Simulation summary

SrPb2Cd2S3F4 [C2] | r2SCAN meta-GGA | cell volume per atom: 20.9 Å^3/atom
orthorhombic TcMo17S36 [Amm2, orthorhombic] | HSE06+D3 | crystallographic density Dx: 5.33 g/cm³
(101) tetragonal ZnCu8Ca7O16 surface [P4mm, tetragonal] | r2SCAN meta-GGA | specific surface energy: 1.01 J/m^2
Cs5BC5 [C2221] | r2SCAN+rVV10 | crystallographic density Dx: 2.47 g/cm³ | decomposition energy (negative if stable): 57 meV atom⁻¹ | cohesive energy Ec: 4.49 eV/atom | electronic DOS g(EF): 0.41 per eV per atom
orthorhombic HoTe2 [Pnnm, orthorhombic] | HSE06 hybrid DFT (remark: 4f levels left out) | theoretical direct band gap: 1.59 eV | theoretical band gap in the presence of spin-orbit coupling: 0.62 eV
trigonal AlSi3C3N [P3m1, trigonal], Sc at the Si position | the study of a defect (r2SCAN, against HSE06's band edges, with one trapped carrier's self-interaction removed) | defect formation enthalpy at mid-gap EF under the growth conditions most favourable to the defect: 2.87 eV
monoclinic Nb2AuPd3Te12 [C2/m, monoclinic] | r2SCAN+rVV10 | cell volume per atom: 26.9 Å^3/atom
(100) monoclinic Bi2SbO6 surface [C2/c, monoclinic], slab: large | the study of adsorption in HSE06+D4 (starting from r2SCAN's structures) | energy of adsorption of OH from the D4-corrected HSE06 hybrid functional: 2.31 eV
(0001) hexagonal thallium(I) telluride surface [P63/mmc, hexagonal] | r2SCAN meta-GGA | ionization potential (IP): 3.60 eV
orthorhombic Pb2SrS3 [Immm, orthorhombic] | r2SCAN+rVV10 | E_f: -1.28 eV/atom
trigonal Mg2ThP2 [P-3m1, trigonal] | r2SCAN meta-GGA | B0: 87 GPa
Na2SeS4 [P21/c] | HSE06+D3 | cell volume per atom: 22.1 Å^3/atom
triclinic Ti8ZrSi15O48 [P1, triclinic] | r2SCANh | cell volume per atom: 11.8 Å^3/atom
rhombohedral InAgF6 [R-3, rhombohedral] | HSE06 hybrid DFT | theoretical direct band gap: 2.94 eV | theoretical band gap in the presence of spin-orbit coupling: 2.89 eV
rock-salt zirconium carbide | r2SCAN meta-GGA | crystallographic density Dx: 6.56 g/cm³ | cohesive energy Ec: 7.65 eV/atom | electronic DOS g(EF): 0.129 per eV per atom; vs experiment: density = 6.7 g/cm³ (fcc), cohesive energy = 7.93 eV per atom (NaCl type)
(210) D03 WTa3 surface | r2SCAN meta-GGA | vacuum work function: 4.11 eV